Simulation summary

crystal  case  functional  Si-Si distance (bond to the leaving group) [Å]  magnitude of the imaginary frequency [cm-1]  Si-O distance (forming bond) [Å]  angle between the forming bond and the bond to the leaving group [degrees]
first transition state in the aqueous oxidation of the Si-Si bond of SiH2(OH)-SiH2SiH3 (a cluster model of silicon) by peracetic acid  3 further explicit waters, etchant at 1 mol/L, multistep oxidation; at this point: Si-O forms and 3 H transfers  B3LYP-D4/C-PCM  2.349  568  2.049  86